Computed values

When the complex formed by a vanadium-for-silicon substitution and a chlorine-for-carbon substitution in 4H-SiC (space group P6$_3$mc, No. 186) (in its lowest form at each charge) is calculated with DFT-HSE06 (remark: not checked against measurements), the lowest eigenvalue of the elastic dipole tensor in charge state +2, with the Fermi level at the VBM (positive for lattice expansion) is 4.6 eV, the intermediate principal component of the defect elastic dipole in charge state +2, Fermi energy at the valence-band maximum, positive for a defect that expands the host is 27.3 eV and the largest elastic dipole eigenvalue at charge +2, Fermi energy at the valence-band maximum (positive if the lattice expands) is 27.3 eV.